When RbInH₂ (rubidium indium hydride) (space group Cmcm) is calculated with r2SCAN, the energy above hull is 0.0 meV/atom, the cohesive energy is 2.19 eV/atom and the density is 3.53 g/cm³.
When Fe₂CoAuN (iron cobalt gold nitride) (space group P4/mmm) is calculated with r2SCAN, the electrons per atom (filled shells, Fe 3d) is 6.6, the band centre from the Fermi level (filled shells, Fe 3d) is -3.28 eV, the electrons per atom (filled shells, Co 3d) is 7.7, the band centre from the Fermi level (filled shells, Co 3d) is -2.49 eV, the electrons per atom (filled shells, Au 5d) is 9.7 and the band centre from the Fermi level (filled shells, Au 5d) is -5.33 eV.
When Zr₄IrZn₃ intermetallic (space group Pmmm) is calculated with r2SCAN, the unscreened plasma energy of free electrons is 3.16 eV, the least unscreened plasma energy over polarisations is 2.66 eV, the lowest plasmon is 15.07 eV, the plasmonic quality −ε1/ε2 at 633 nm is 0.05, the sunlight absorbed by an opaque piece is 42 % and the daylight through a 10 nm film is 21 %.
We ran r2SCAN on Al₃PdRhNiZr₃ (space group P6̄) and found that its absorption of a small sphere in water (400 to 700 nm) is 13 μm²/μm³ and its absorption of a small sphere in water (700 to 1350 nm) is 3.8 μm²/μm³.
We ran r2SCAN shifted to the HSE06 gap on NaSbO₂ (space group C2/c) and found that its refractive index at long wavelengths is 2.04, its electronic permittivity is 4.16, its refractive index at 589 nm is 2.14, its birefringence at long wavelengths is 0.177, its birefringence at 589 nm is 0.235 and its onset of direct absorption at 1 per μm is 2.74 eV.
When La₃MgCu₂ intermetallic (space group P4/mmm) is calculated with r2SCAN, the interband ε2 (3 eV) is 8.0 and the interband ε2 (5 eV) is 6.3.
We ran r2SCAN on Fe2TaSn (space group Fm-3m) and found that its net moment is 0.0 μB/atom.
When C12H12O2 (space group P21/c) is calculated with r2SCAN+rVV10, the electrons per atom (filled shells, C 2p) is 2.8, the band centre from the valence band top (filled shells, C 2p) is -5.38 eV, the electrons per atom (filled shells, H 1s) is 0.7, the band centre from the valence band top (filled shells, H 1s) is -5.96 eV, the electrons per atom (filled shells, O 2p) is 4.1 and the band centre from the valence band top (filled shells, O 2p) is -5.09 eV.
We ran r2SCAN on Y₃AgIn₂ intermetallic (space group P4/mmm) and found that its absorption of a small sphere in water (400 to 700 nm) is 17 μm²/μm³ and its absorption of a small sphere in water (700 to 1350 nm) is 4.8 μm²/μm³.
When Cs₂PoBr₂Cl₄ (space group I4/mmm) is calculated with r2SCAN+rVV10, the electron density of states mass is 1.5 m_e, the effective density of conduction states at 300 K is 4.6e+19 per cm³, the distance to the next conduction band is 0.81 eV, the hole mass is 1.6 m_e, the hole density of states mass is 1.9 m_e and the effective density of valence states at 300 K is 6.7e+19 per cm³.
When NaGd(SeO4)2 (space group P-1) is calculated with r2SCAN shifted to the HSE06 gap, the onset of direct absorption at 1 per μm is 5.99 eV, the computed onset above band gap is 0.25 eV, the onset of direct absorption at 10 per μm is 6.79 eV, the direct absorption at 589 nm is 0.00 per μm and the efficiency of an ideal solar cell 0.5 μm thick by direct absorption is 0.0 %.
We ran r2SCAN+rVV10 on C₂₆H₃₁NO₃ (space group P1) and found that its hole mass (at 7° from a) is 12 m_e and its hole mass (at 11° from [01−1]) is 49 m_e.